DFT results

tetragonal CsLaIr4Si4 [P4/nmm, No. 129] by r2SCAN → compression modulus 73 GPa